Computed values

When an In atom (neighbours O at 2.09, 2.10, 2.14, 2.21 and 2.22 Å; nearest metal Ga at 2.99 Å; 3.76 Å from the defect) at an O vacancy holding one H (charge 0; as H on metal; the missing O was bonded to 1 In, 1 Ga and 1 Zn; nearest metals In at 1.7 Å, Zn at 2.2 Å, Zn at 3.2 Å, In at 3.4 Å and Ga at 3.4 Å) in amorphous InGaZnO4 of low density (4.75 g/cm³) is calculated with HSE06 on r²SCAN geometries (remark: a learned potential made the glass; this form is never the stable one in HSE06), the Ns↑ − Ns↓ in the atom's PAW sphere is 0.004 electrons, the spin-up minus spin-down p occupancy of the atom's PAW sphere is 0.002 electrons and the d-orbital spin population in the atom's PAW sphere is 0.000 electrons.